Simulation summary

Calculations on the elementary step CH2CH* → CH2C* + H* at the Al/Ru-terminated (110) surface of RuAl with harmonic transition-state theory on optB88-vdW//rev-vdW-DF2 (remark: the same calculation in rev-vdW-DF2 missed its lab check on barriers) yield a log10(kf/s⁻¹) at 200 °C of 10.1, a log10(kf/s⁻¹) at 300 °C of 10.7, a log10(kf/s⁻¹) at 400 °C of 11.2 and a log10 of the site-normalized backward rate constant in s⁻¹ at unit coverages, 300 °C of 6.4.